Calculated properties

compound & space group & system & method & remark & result \\
\hline
amorphous InGaZnO4 of low density (4.75 g/cm³) & - & O atom (neighbours Zn at 1.89 Å (which has 4 O), Zn at 1.92 Å (4 O), In at 2.03 Å (6 O)), defect-free, quenched sample 7, 1 eV broadening, energy scale calibrated to ZnO's measured peak & LAK with a full core hole on r2SCAN geometries & not checked against measurements; a learned potential made the glass & maximum cross-section σ$_{max}$ of the 1st of 2 O K-edge absorption peaks 0.86 Mb; σ$_{abs}$ at O K-edge peak 2 of 2 0.38 Mb \\
reaction 9/2 [Cu(Me-amd)]2(g) + 13 Al(CH3)3(g) → Cu9Al4(s) + 9 Al(Me-amd)(CH3)2(g) + 21 CH3(g) & - & Me-amd: N,N'-dimethylacetamidinate & CCSD(T) with measured sublimation enthalpies and rev-vdW-DF2's formation energy of the solid & - & 298 K reaction enthalpy 18.16 eV \\
(101) face of alpha-cristobalite SiO$_2$ carrying 4.9 hydroxyls per square nanometre as single silanols & - & Sb atom (in Cl2Sb; bonded to 2 Cl, and to O of the surface) of the adsorbed product of the step O-H* + SbCl3 → O-SbCl2* + HCl, coverage 0.61 per nm² & HSE06 ΔSCF on r2SCAN+rVV10 geometries & its lab check passed, but had no case like this; its calibration, in a metal, may not carry over; the product may have lower forms; less sure, as electrons probably drifted into a level that the hole pulls down & Sb 3d5/2 core-level binding energy (CLBE, from the surface's pre-adsorption vacuum level, aligned to one measured peak) 536.80 eV \\
Ga on As's site near the interface of Al2O3 on In0.5Ga0.5As(110) & - & 3.1 Å into the In0.5Ga0.5As from interface 1, the upper (110) face of In0.5Ga0.5As against Al2O3, at a site bonded to 2 Ga + 2 In & r²SCAN & one site in one model; the same calculation in HSE06 missed its lab check & defect effective U parameter centered on charge state +2 0.38 eV; defect effective U parameter centered on charge state +1 -0.15 eV; defect effective U parameter centered on charge state 0 0.94 eV; defect effective U parameter centered on charge state -1 -0.06 eV \\
Co & #194 & He interstitial (He$_{\mathrm{i}}$), ferromagnetic, under 1 bar of He, if no compound forms & r2SCAN on rescaled RPBE geometries & not checked against measurements; this functional tends to overestimate metals' moments & log10 of the helium solubility (atoms per host atom) at 100 °C -68.6; log10 of the helium solubility (atoms per host atom) at 400 °C -40.5; log10 of the helium solubility (atoms per host atom) at 800 °C -27.4 \\
amorphous mixed oxide of indium, gallium and zinc in the atomic proportions 4:1:1 & - & O atom (bonded to 1 In, 2 Ga and 1 Zn; 3.85 Å from the defect) at interstitial H (charge -1; as a hydroxyl; nearest metals Zn at 2.4 Å, In at 2.6 Å, In at 2.7 Å, In at 3.0 Å and In at 3.3 Å) & LAK on r2SCAN geometries & such values missed their lab check; a learned potential made the glass; metals trap two of the electrons, and in HSE06 such forms are almost never as stable as charge +1; includes a lasting rearrangement of the glass & C_Q (e²qQ/h) of ¹⁷O 3.02 MHz \\
bare monoclinic HfO$_2$(001) in a rearranged form & - & one impact of a neutral 25 eV Ar atom, incident along the normal, aimed at a point 0.1 Å from the highest Hf atom, on a line that passes 1.72 Å from O at the top and 0.10 Å from Hf 0.9 Å below the top, slab at 0 K, depths below the host's highest atom, negative above it & r2SCAN molecular dynamics & one trajectory, not a mean & nearest-neighbor distance d$_{NN}$ of the projectile at 1.2 fs 3.87 Å; nearest-neighbor distance d$_{NN}$ of the projectile at 7.1 fs 3.30 Å; nearest-neighbor distance d$_{NN}$ of the projectile at 13 fs 2.77 Å; nearest-neighbor distance d$_{NN}$ of the projectile at 18.9 fs 2.32 Å; nearest-neighbor distance d$_{NN}$ of the projectile at 26.2 fs 1.74 Å; nearest-neighbor distance d$_{NN}$ of the projectile at 30.2 fs 1.57 Å \\
molybdenum carbide MoC & #187 & In dissolved, rich limits set by the pure elements or spontaneous vacancies, ignoring other compounds & PBEsol on r2SCAN geometries & not checked against measurements & Q$_{int}$ (equilibrium, Mo-rich, from the most stable site) 8.97 eV; Q$_{int}$ (equilibrium, C-rich, from the most stable site) 9.42 eV \\
adsorbed HCO on Mo(110) with preadsorbed PF$_3$ at 3.6 per nm² & - & 1.12 nm² cell & RPBE//rev-vdW-DF2 & the same calculation in rev-vdW-DF2 missed its lab check on clean surfaces & energy of formation from CH$_4$(g), H$_2$O(g) and H$_2$(g) 0.89 eV; weakening of adsorption relative to the clean surface (positive if weaker) -0.07 eV \\
Ga$_2$O$_3$ in the amorphous state & - & O atom (bonded to 3 Ga; 3.14 Å from the defect) at an O vacancy holding one H (charge +1; as H on metal; the missing O was bonded to 3 Ga; nearest metals Ga at 2.0 Å, Ga at 2.0 Å, Ga at 2.2 Å, Ga at 3.1 Å and Ga at 3.3 Å) & LAK on r2SCAN geometries & such values missed their lab check; a learned potential made the glass; the sign means little, as η is near 1 & C_Q (e²qQ/h) of ¹⁷O -4.46 MHz \\
amorphous mixed oxide of indium, gallium and zinc in the atomic proportions 5:1:3 & - & O atom (bonded to 2 In and 1 Ga; 3.09 Å from the defect) at an O vacancy (charge 0; the missing O was bonded to 2 In and 2 Zn; nearest metals Zn at 1.6 Å, Zn at 1.7 Å, In at 2.0 Å, In at 2.3 Å and Ga at 3.3 Å) & r²SCAN & not checked against measurements; a learned potential made the glass; the structure isn't a minimum in HSE06; with the core hole its sign may differ & O 1s XPS binding energy shift (initial-state approximation) referenced to the mean of all O sites in the defect-free film 0.17 eV; defect-induced initial-state shift in the O 1s binding energy of the same atom 0.02 eV \\
amorphous mixed oxide of indium, gallium and zinc in the atomic proportions 1:1:2 & - & Zn atom (bonded to 4 O at 1.93 to 1.99 Å), defect-free, quenched sample 7 & r2SCAN with semicore states & such values missed their lab check; a learned potential made the glass & zinc-67 quadrupolar coupling C_Q 31.2 MHz \\
hydroxylated wurtzite ZnO(0001), with 5.6 bridging OH per nm² & - & adsorbed product of the step O-Sn(iPr)(NMe2)2* + H2O → O-Sn(iPr)(NMe2)(OH)* + HNMe2 (earlier: Sn(iPr)(NMe2)3 binds at O-H and loses NMe2 as HNMe2), coverage 0.92 per nm² & r2SCAN on r2SCAN+rVV10 geometries & the slab has an unscreened polarization field; the product may have lower forms & ΔE$_{vac}$ relative to the adsorbate-free surface 1.17 eV \\
Sn_i in amorphous TiN & - & relaxed from the largest voids, mean over sites & RPBE on r2SCAN geometries & not checked against measurements; a learned potential made the glass; the glass settled further at some sites; an estimate, as the glass settled further at some sites & formation energy in the Sn-rich limit (bulk Sn reference) 2.16 eV \\
aqueous Si(SiH$_3$)$_3$-H + HF$_2$⁻ reaction (Si-H cleavage, Si cluster model) & - & no further explicit waters, etchant at 1 mol/L, associative path & DLPNO-CCSD(T)/CBS//B3LYP-D4 plus ωB97M-V/SMD solvation & this method missed its lab check; with so few waters the separated reactants lie too high, so the etchant seems too reactive & Gibbs free energy of the reactant complex relative to the separated reactants at 25 °C 28.3 kJ/mol; G$_{rel}$ of the 1st TS (forming Si–F bond, 25 °C, zero at separated reactants) 77.6 kJ/mol; relative Gibbs energy of the intermediate adduct (25 °C, separated reactants taken as zero) 60.5 kJ/mol; ΔG(TS2, Si–H cleavage + H transfer) vs. separated reactants at 25 °C 87.7 kJ/mol; G(product complex) − G(separated reactants) at 25 °C -37.9 kJ/mol \\
reaction Si2H6* → SiH3SiH2* + H* on Si-terminated MnP-type RhSi(011) (axes b < a < c) precovered with 4.4 CH2CHCH2 per nm² & - & 1.58 nm² cell & harmonic transition-state theory on RPBE//rev-vdW-DF2 & an adsorbed state may be short-lived; the barrier may be too high, as the path starts above the reactants' lowest state; the layer rearranges into a higher form than its reference, and a lower one may exist; the saddle is mainly another motion than the bond's breaking; the reactant is unbound in this method, so this means little & log10 of the rate constant of the forward reaction in s⁻¹ at 200 °C -12.9; log10 of the rate constant of the forward reaction in s⁻¹ at 300 °C -8.9; log10 of the rate constant of the forward reaction in s⁻¹ at 400 °C -6.0 \\